According to ωB97X-D3(BJ), gaseous ClO2F (name: fluorodioxochlorine) has a Cl-O distance (center to ligand) of 1.417 Å, a Cl-F distance of 1.673 Å, a F-Cl-O angle of 102 degrees and a O-Cl-O angle of 114 degrees.